DFT results

1. dissociation of adsorbed CH₃CH(CH₃)OH into adsorbed CH₃CH(CH₃)O and H on (CH₃)₃CN-precovered Mo(110) (2.9 (CH₃)₃CN per nm²), surface cell area 1.75 nm²: rev-vdW-DF2 (remark: this method missed its lab check on clean surfaces' barriers; the clean surface's cell may differ in width) energy of the transition state less that on the clean surface, both relative to the gas 0.48 eV